DFT results

Calculations on substitutional Hf on the Gd site in A-type gadolinia (1/12 substitution) with B1WC yield a theoretical largest gap near EF of 4.602 eV and a theoretical ε(lowest unoccupied) − ε(highest occupied) of 0.000 eV. As measured, undoped Gd2O3 (Ia-3) has a band gap of 5.3 eV (approximate).

With DD-RSH-CAM, we obtain for Mg3CdTi4N8 (P1) a theoretical band gap Eg of 3.71 eV.

Calculations on Pb3Sn3O8 (Pm) with hybrid DFT (HSE06) (remark: doubtful: it includes the strain energy of another functional's geometry) yield an E_mix (ref. Pb3O4 and Sn3O4, both Pbam) of 177.6 meV/atom.

Calculations on substitutional Ga on the Ge site in SnLi2GeS4 (Cm) (1/4 substitution) with DFT (LDA) (remark: doubtful: it includes the strain energy of another functional's geometry) yield a substitution energy E_sub of 0.08 eV.

Calculations on the (10-10) surface of Pd3In (P63/mmc) (9.8 Å film) with DFT (r2SCAN) (remark: doubtful) yield a mean density of states in a window of roughly ±0.2 eV centred on EF of 0.619 states/eV per atom.

With OFR2, we obtain for neutral antisite P on the Ga sublattice in GaInB2P4 (Amm2) (32-atom host supercell, chemical potentials taken from the elemental phases) (remark: doubtful: it includes the strain energy of another functional's geometry) a ΔEf of 2.35 eV.

Calculations on substitutional Si on the C site (next to 3 Ta and 3 V) in VNbTaC2 (R3m) (1/14 substitution) with hybrid DFT (HSE06) yield a substitution energy E_sub of 2.96 eV.

Calculations on the (1 1 0) surface plane of La2Sr (I4/mmm) (film thickness 10.6 Å) with AM05 yield a workfunction of 1.53 eV.